- LaY2H6 (space group No. 139): the RPA on formation and cohesion (on r2SCAN's orbitals) formation energy in the random phase approximation -0.73 eV/atom
- Cs2BaI4 (space group No. 122): the RPA on formation and cohesion (on r2SCAN's orbitals) formation energy in the random phase approximation -1.93 eV/atom
- CaMgCu4 (space group No. 216): the RPA on formation and cohesion (on r2SCAN's orbitals) formation energy in the random phase approximation -0.12 eV/atom, atomisation energy per atom within the random phase approximation (RPA) 2.78 eV/atom
- tetragonal BaC2: the RPA on formation and cohesion (on r2SCAN's orbitals) formation energy in the random phase approximation -0.20 eV/atom, atomisation energy per atom within the random phase approximation (RPA) 5.53 eV/atom; vs expt.: formation enthalpy -18 kcal/mol (298 K)